Calculations on cubic GaIr in P213 with r2SCAN meta-GGA yield a wavelength (dip in reflectance) of 420 nm and a reflectance (dip in reflectance) of 40 %.

Calculations on trigonal TiTlLiF6 in P312 with r2SCAN meta-GGA yield a hole mass (in the ab plane) of 2.5 m_e and a hole mass (along c) of 0.84 m_e.

Calculations on rhombohedral Nb6CeCl18 in R-3 with r2SCAN+U yield a volume of 27.1 Å³/atom.

Calculations on trigonal BeZnS2 in P3m1 with r2SCAN meta-GGA yield a r2SCAN gap without the coupling of 3.58 eV.

With r2SCAN+rVV10, we obtain for YTe in P-6m2 an energy of formation of -1.57 eV/atom.

With r2SCAN meta-GGA, we obtain for rhombohedral RuFe3Sc2 in R-3m a field gradient Vzz (Ru) of -6.36 ×10²¹ V/m², a field gradient's asymmetry (Ru) of 0.00, a quadrupole coupling size (Ru) of 70.8 MHz and a highest NQR line (Ru) of 21.2 MHz.

Calculations on CaLaGa in P63/mmc with r2SCAN meta-GGA yield a wavelength (dip in reflectance) of 720 nm and a reflectance (dip in reflectance) of 53 %.

Calculations on β-iron monoboride in Pnma with r2SCAN meta-GGA yield an electrons per atom (filled shells, Fe 3d) of 6.7, a band centre from the Fermi level (filled shells, Fe 3d) of -3.15 eV, an electrons per atom (filled shells, B 2p) of 2.7 and a band centre from the Fermi level (filled shells, B 2p) of -5.72 eV.

With HSE06 hybrid DFT, we obtain for monoclinic Ni8Co2Ge in C2/m a computed band gap of 0.00 eV.

Calculations on monoclinic SrAsH in P21/m with r2SCAN meta-GGA yield an energy of formation of -0.88 eV/atom.

With r2SCAN meta-GGA, we obtain for tetragonal Zn4CuPt15 in P4/mmm a nearest neighbours (Pt–Cu) of 2.73 Å, a nearest neighbours (Pt–Pt) of 2.73 Å and a nearest neighbours (Pt–Zn) of 2.75 Å.

Calculations on ScPd6Sb2 in C2/m with r2SCAN meta-GGA yield a unscreened plasma energy of free electrons of 4.09 eV, a least unscreened plasma energy over polarisations of 3.78 eV, a plasmonic quality −ε1/ε2 at 633 nm of 0.07, a sunlight absorbed by an opaque piece of 43 %, a daylight through a 10 nm film of 31 % and a width of hyperbolic range of 0.00 eV.

Calculations on Yb2CoRhO6 in C2/m with r2SCAN+U yield a nearest neighbours (Co–O) of 1.89 Å, a nearest neighbours (Rh–O) of 2.01 Å and a nearest neighbours (Yb–O) of 2.21 Å.

Calculations on monoclinic TaZr2 in C2/m with r2SCAN meta-GGA yield a states at the Fermi level of 0.88 per eV per atom.

Calculations on monoclinic CoSe5 in P2/m with r2SCAN meta-GGA yield a shear modulus of 31.2 GPa, a Young's modulus of 76.9 GPa, a Poisson ratio of 0.23, a density of 5.94 g/cm³, a hydrostatic bulk modulus of 43.0 GPa and a universal anisotropy index of 0.83.

Calculations on monoclinic BiZnAu2 in P21/m with r2SCAN meta-GGA yield a volume of 20.4 Å³/atom.